HSE06 run on α-quartz silicon dioxide, Mg(Si)–S(O) complex, charge +1, spin 1/2, about C1 symmetry, nucleus: O with 1 S at 1.59 Å and 1 Si at 1.72 Å, 1.59 Å from the atom with the most spin (remark: this charge is never the stable one) finished: principal component of A(¹⁷O) with the smallest absolute value = 7.08 MHz, ¹⁷O principal hyperfine coupling constant (middle by magnitude) = 8.10 MHz, ¹⁷O A-tensor eigenvalue of largest magnitude = -64.8 MHz, core contribution to the ¹⁷O Fermi contact term = 19.5 MHz
HSE06 run on monoclinic hafnia [P21/c], La(Hf)–Sc(Hf) complex, charge -1, spin 1/2, about C1 symmetry, nucleus: O with 3 Hf at 2.04 to 2.13 Å, 4.88 Å from the atom with the most spin (remark: this charge is never the stable one) finished: principal component of A(¹⁷O) with the smallest absolute value = -0.32 MHz, ¹⁷O principal hyperfine coupling constant (middle by magnitude) = -0.42 MHz, ¹⁷O A-tensor eigenvalue of largest magnitude = -8.88 MHz, core contribution to the ¹⁷O Fermi contact term = 2.21 MHz
HSE06 run on HfZrO4 [Pc], C on O's site next to Ti on Hf's site, polar orthorhombic phase, Hf and Zr in alternate (001) planes, charge +1, spin 1/2, on the O site with 2 Hf and 1 Zr at a mean 2.11 Å, about C1 symmetry, nucleus: O with 2 Hf at 2.12 to 2.24 Å and 2 Zr at 2.15 to 2.24 Å, 4.75 Å from the atom with the most spin (remark: this charge is never the stable one) finished: principal component of A(¹⁷O) with the smallest absolute value = -6.23 MHz, ¹⁷O principal hyperfine coupling constant (middle by magnitude) = -6.26 MHz, ¹⁷O A-tensor eigenvalue of largest magnitude = -10.3 MHz, core contribution to the ¹⁷O Fermi contact term = 0.95 MHz
HSE06 run on alpha-aluminum oxide, Zn(Al)–H(i) complex, charge -1, spin 1/2, about C3 symmetry, nucleus: O with 3 Al at 1.81 to 1.91 Å and 1 Zn at 1.99 Å, 2.11 Å from the atom with the most spin, mean of 3 alike (remark: this charge is never the stable one) finished: principal component of A(¹⁷O) with the smallest absolute value = -31.0 MHz, ¹⁷O principal hyperfine coupling constant (middle by magnitude) = -31.2 MHz, ¹⁷O A-tensor eigenvalue of largest magnitude = -62.2 MHz, core contribution to the ¹⁷O Fermi contact term = 7.89 MHz
HSE06 run on monoclinic ZrO2 [P21/c], Y on Zr's site next to interstitial H, charge +1, spin 1/2, about C1 symmetry, nucleus: O with 3 Zr at 2.06 to 2.14 Å, 4.96 Å from the atom with the most spin (remark: a lower, rearranged state exists) finished: principal component of A(¹⁷O) with the smallest absolute value = 0.33 MHz, ¹⁷O principal hyperfine coupling constant (middle by magnitude) = 0.57 MHz, ¹⁷O A-tensor eigenvalue of largest magnitude = -10.7 MHz, core contribution to the ¹⁷O Fermi contact term = 3.10 MHz
HSE06 run on rutile germania, Zn(Ge) center, charge -1, spin 1/2, about D2h symmetry, nucleus: O with 2 Ge at 1.84 to 1.87 Å and 1 Zn at 1.95 Å, 1.95 Å from the atom with the most spin, mean of 4 alike finished: principal component of A(¹⁷O) with the smallest absolute value = -7.23 MHz, ¹⁷O principal hyperfine coupling constant (middle by magnitude) = -7.98 MHz, ¹⁷O A-tensor eigenvalue of largest magnitude = -96.1 MHz, core contribution to the ¹⁷O Fermi contact term = 24.6 MHz
HSE06 run on rock salt magnesia, Ga(Mg)–Li(Mg) complex, charge +1, spin 1/2, about Cs symmetry, nucleus: O with 5 Mg at 2.06 to 2.10 Å and 1 Li at 2.10 Å, 2.98 Å from the atom with the most spin, mean of 2 alike (remark: HSE06, which gave the structure, may spread the hole too far) finished: principal component of A(¹⁷O) with the smallest absolute value = 4.59 MHz, ¹⁷O principal hyperfine coupling constant (middle by magnitude) = 4.61 MHz, ¹⁷O A-tensor eigenvalue of largest magnitude = -22.8 MHz, core contribution to the ¹⁷O Fermi contact term = 7.60 MHz
HSE06 run on beta-gallium(III) oxide [C2/m], Nb(Ga) center, charge +1, spin 1/2, on the Ga site with 6 O at a mean 2.00 Å, about Cs symmetry, nucleus: O with 3 Ga at 1.88 to 2.08 Å and 1 Nb at 2.14 Å, 2.14 Å from the atom with the most spin, mean of 2 alike finished: principal component of A(¹⁷O) with the smallest absolute value = 2.49 MHz, ¹⁷O principal hyperfine coupling constant (middle by magnitude) = 2.97 MHz, ¹⁷O A-tensor eigenvalue of largest magnitude = -4.77 MHz, core contribution to the ¹⁷O Fermi contact term = 0.71 MHz